| compound | case | functional | remark | stable charge across the gap of amorphous InGa3Zn2O8 [e] |
|---|---|---|---|---|
| zinc interstitial close to the amorphous Al₂O₃/amorphous InGa₃Zn₂O₈ interface | 5.8 Å into the amorphous InGa3Zn2O8 from interface 1, bonded to 3 O at charge +2 | DFT-r2SCAN | one site in one model; shallow levels aren't counted | 2 |